Computed values

Task: estimate the r2SCAN on r2SCAN+rVV10 geometries result for a surface Ru atom (bonded to H and 9 Ru; level with the adsorbate-free surface's top heavy atom) beside intact adsorbed NEt3 on bare Ru(0001) (coverage 0.99 per nm²).
Answer: Bader charge of Ru (ground state) -0.02 e and Bader charge of Ru (with the core hole, counting its charge) -0.29 e

Q: What does transition-state theory on optB88-vdW//r2SCAN+rVV10 give for AlCl3 adsorbed on a-Si₃N₄ with an areal density of 4.3 per nm² for NH₂ and 4.3 per nm² for NH (at a gas pressure of 10 Pa, in a 1.16 nm² simulation cell) (remark: not checked against measurements; one patch of a glass that a learned potential made; the slab has a lower form)?
A: The log10 of the equilibrium fractional coverage by the intact molecule, ignoring reactions (250 °C) is 0.0.